First-principles data

We ran DFT (r2SCAN) on an isolated P solute atom in fluorite-type cobalt disilicide (remark: it replaces Si; with a chemical potential of -0.25 eV for the replaced atom) and found that its solution enthalpy referenced to the pure solute element is -0.27 eV.

When an isolated Al solute atom in TiNbN2 [P4/mmm, #123] is calculated with DFT (r2SCAN) (remark: it replaces Nb; with a chemical potential of -1.65 eV for the replaced atom), the solution enthalpy referenced to the pure solute element is -2.02 eV.

When a dilute Mn solute in AlB2-type ScB2 [P6/mmm] is calculated with DFT (r2SCAN) (remark: it replaces Sc; with a chemical potential of -2.66 eV for the replaced atom), the solution enthalpy referenced to the pure solute element is -0.70 eV.

We ran DFT (r2SCAN) on an isolated Pd solute atom in BaIrP [P213, #198] (remark: it replaces Ir; with a chemical potential of -0.79 eV for the replaced atom) and found that its solution enthalpy referenced to the pure solute element is -1.09 eV.

We ran DFT (r2SCAN) on an isolated In solute atom in CoSn [P6/mmm, #191] (remark: it replaces Sn; with a chemical potential of 0.0 eV for the replaced atom) and found that its solution enthalpy referenced to the pure solute element is -0.24 eV.

When an isolated Al solute atom in bismuth (Bi) [C2/m, #12] is calculated with r2SCAN+rVV10 (remark: it replaces Bi), the solution enthalpy referenced to the pure solute element is 0.62 eV and the ΔV on adding the solute is -5.8 Å³ per solute atom.

We ran DFT (r2SCAN) on an isolated Sn solute atom in Y3Mg7Ru [P63/mmc, #194] (remark: it replaces Mg; with a chemical potential of -0.08 eV for the replaced atom) and found that its solution enthalpy referenced to the pure solute element is -1.11 eV.

When an isolated V solute atom in α-titanium [P63/mmc, #194] is calculated with DFT (r2SCAN) (remark: it replaces Ti), the solution enthalpy referenced to the pure solute element is 0.44 eV, the solution energy E_sol at solute saturation is 0.44 eV, the ΔV on adding the solute is -2.2 Å³ per solute atom and the magnetic moment of the solute atom is 1.8 μB.

When a dilute Si solute in V3Au2 [I4/mmm] is calculated with DFT (r2SCAN) (remark: it replaces V; with a chemical potential of -0.09 eV for the replaced atom), the solution enthalpy referenced to the pure solute element is -0.78 eV.

When an isolated Si solute atom in face-centered cubic iridium is calculated with DFT (r2SCAN) (remark: it replaces Ir), the solution enthalpy referenced to the pure solute element is -0.46 eV, the solution energy E_sol at solute saturation is 1.24 eV, the ΔV on adding the solute is -1.8 Å³ per solute atom and the strongest impurity–vacancy binding energy (vacancy on a neighbouring site) is 0.05 eV.

We ran DFT (r2SCAN) on a dilute Zn solute in beta-MoB2 [R-3m] (remark: it replaces Mo; with a chemical potential of -1.35 eV for the replaced atom) and found that its solution enthalpy referenced to the pure solute element is 1.37 eV.

We ran DFT (r2SCAN) on an isolated W solute atom in rock-salt titanium nitride [Fm-3m, #225] (remark: it replaces Ti; with a chemical potential of -2.86 eV for the replaced atom) and found that its solution enthalpy referenced to the pure solute element is 0.89 eV.